TiO$_{2}$ termination of the clean tetragonal SrTiO$_{3}$(001) surface, etch step CH2F2(g) → CH2F (on 1 O and 1 Ti) + F (on 1 Ti) (CH2F2 breaking its C-F bond), A = 1.21 nm² per surface cell by transition-state theory on r2SCAN+rVV10 (remark: not checked against measurements) => log10 of the rate of passing over the activation barrier in s⁻¹ per available site, gas reactant at 1 Torr, 25 °C -10.2, log10 of the rate of passing over the activation barrier in s⁻¹ per available site, gas reactant at 1 Torr, 250 °C -5.4, log10 of the rate of passing over the activation barrier in s⁻¹ per available site, gas reactant at 1 Torr, 600 °C -2.6, log10 of the kinetic constant in s⁻¹ for the adsorbed molecule passing over the barrier at 25 °C -9.3, log10 of the kinetic constant in s⁻¹ for the adsorbed molecule passing over the barrier at 250 °C 0.0, log10 of the kinetic constant in s⁻¹ for the adsorbed molecule passing over the barrier at 600 °C 5.0
otherwise H-saturated Si(001)(2×1) containing rebonded SB steps, reaction BCl3(g) → BCl2* + Cl* (dissociative adsorption) at the two atoms of the upper terrace's last dimer (bare Si and bare Si), lateral cell area of 4.73 nm² by transition-state theory on rev-vdW-DF2//r2SCAN+rVV10 (remark: r2SCAN+rVV10 missed its lab check on barriers; a bare dimer is flat rather than buckled in some state; a barrierless path may exist) => log10 of the gas-surface reaction rate in s⁻¹ per free site at a reactant gas pressure of 1 Torr and 400 °C 4.0, log10 of the gas-surface reaction rate in s⁻¹ per free site at a reactant gas pressure of 1 Torr and 600 °C 3.7, log10 of the gas-surface reaction rate in s⁻¹ per free site at a reactant gas pressure of 1 Torr and 800 °C 3.5, log10 of the gas-surface reaction rate in s⁻¹ per free site at a reactant gas pressure of 1 Torr and 1000 °C 3.5